Simulation summary

Task: estimate the hybrid DFT (HSE06) result for triclinic AgAu3O6 (P1, no. 1).
Answer: average distance from Au to its 4 nearest neighbors 1.999 Å

Q: What does DFT (r2SCAN) give for monoclinic La6AgAuO12 (C2/m, no. 12) (remark: doubtful: two programs disagree under PBEsol)?
A: The average distance from Au to its 4 nearest neighbors is 2.009 Å.

Q: What does DFT (r2SCAN) give for monoclinic Ba3AgAu3In2 (Cm, no. 8)?
A: The average distance from Au to its 4 nearest neighbors is 3.013 Å and the average distance from Ag to its 4 nearest neighbors is 2.955 Å.

Q: What does DFT (r2SCAN) give for monoclinic Ba3Au4In2 (C2/m, no. 12)?
A: The average distance from Au to its 4 nearest neighbors is 3.010 Å.